First-principles data

Within r2SCAN, the (111) surface of SrTiO3 (space group Pm-3m) (cubic perovskite structure, 15.8 Å slab, relaxed in the 1×1 cell, a cut that shares one atomic plane's atoms between the two sides, with O outermost on one side and Sr and O on the other, on the side cut with Sr and O outermost, for the outermost O atom) (remark: in r2SCAN the structure is unstable, or nearly so, even before it's strained; may depend on the slab's thickness) is found to have an out-of-plane displacement Δz from the bulk site (positive outward) of 0.23 angstrom, a displacement parallel to the surface from the ideal bulk site of 0.85 angstrom, a partial charge from Bader analysis of -1.25 e and a shortest oxygen-titanium distance of 1.767 angstrom. A kink in the step along [011] on the (100) surface of cubic Co (space group Fm-3m) (non-reconstructed (11 -2 1) vicinal model, 7.3 Å between kinks, 9.0 Å terraces, Co site with CN = 6 for r_cut = 2.94 Å) was studied in PBEsol, where its displacement Δz from the ideal bulk site along the outward normal of the vicinal surface equals -0.15 angstrom, its mean bond-length relaxation (d − d_bulk)/d_bulk equals -3.0 %, its centroid of the occupied d-projected DOS with respect to EF equals -2.06 eV and its site-resolved magnetic moment equals 1.88 μB.